## GaInSeS (R3m, #160)
r2SCAN+rVV10 results
G-modulus: 19 GPa
modulus of elasticity: 48 GPa

## MnP2 (Pnnm, #58)
r2SCAN+rVV10 results
computed band gap: 0.00 eV

## AlBe2LiO4 (R-3m, #166)
r2SCANh results
enthalpy of formation: -2.96 eV per atom

## Au5BO4 (P1, #1)
r²SCAN results
theoretical density: 11.66 g/cm³
decomposition energy ΔEd (compound minus competing phases): 77 meV per atom
crystal binding energy relative to isolated atoms: 4.09 eV per atom
DOS at the Fermi level: 0.10 per eV per atom